Computed values

We ran HISS + one-dimensional multiphonon theory with HSE06 coupling on a Nb_Ga center in gallium(III) phosphide (overall spin moment 2 μB when the defect charge is 0, 1 μB when it is -1) (remark: the spin is unsure; such values missed their lab check badly, and real capture can be far faster) and found that its electron capture cross-section σn at room temperature via direct multiphonon emission, defect charge q = 0 before capture is 1.2e-15 cm². When an N atom (bonded to 2 H and N, and to Ga of the surface) of intact adsorbed N2H4 on bare, unpassivated (110) GaAs (adsorbate coverage of 0.74 per nm²) is calculated with r2SCAN+rVV10, the shortest N-H bond distance is 1.02 angstrom, the longest N–H bond length is 1.03 angstrom, the nitrogen–nitrogen bond length is 1.44 angstrom, the distance from adsorbate N to the bonded surface Ga atom is 2.10 angstrom and the height z (z = 0 at the top heavy atom of the adsorbate-free surface) is 1.1 angstrom. When the reaction Ru(tmm)(CO)3* → Ru(tmm)(CO)2* + CO* on Ru(10-15) precovered with 8.9 O per nm² (1.69 nm² cell, tmm: trimethylenemethane) is calculated with harmonic transition-state theory on r2SCAN+rVV10//rev-vdW-DF2 (remark: the same calculation in rev-vdW-DF2 missed its lab check on clean surfaces' barriers; the layer rearranges into a higher form than its reference, and a lower one may exist; an adsorbed state may be short-lived; the layer has a lower arrangement that the search missed; the barrier may be far too high, as the path may not begin at the reactant's lowest pose; the search may have missed a lower arrangement of the layer; may be too fast, as any rise to the separated fragments isn't counted), the log10 of the forward rate coefficient in s⁻¹ at 200 °C is 7.2, the log10 of the forward rate coefficient in s⁻¹ at 300 °C is 8.2 and the log10 of the forward rate coefficient in s⁻¹ at 400 °C is 8.9. When an O atom (of a hydroxyl; neighbours In at 2.17 Å (which has 6 O), In at 2.21 Å (6 O), In at 2.63 Å (5 O); H at 0.972 Å; 0.97 Å from the defect) at an O vacancy with two H 2.2 and 4.7 Å away (charge +2; as one H on metal and a hydroxyl; the missing O was bonded to 2 In, 1 Ga and 1 Zn; the metals nearest to the vacant site are Zn at 2.0 Å, Ga at 2.1 Å, In at 2.5 Å, In at 2.9 Å and Ga at 3.2 Å) in a-In–Ga–Zn–O with cation ratio In:Ga:Zn = 1:2:1 is calculated with r2SCAN ΔSCF (remark: a learned potential made the glass; without the cell's charged background, about 0.2 eV higher per unit of positive charge), the O 1s core-level binding energy shift relative to the O average in the defect-free film is 1.40 eV.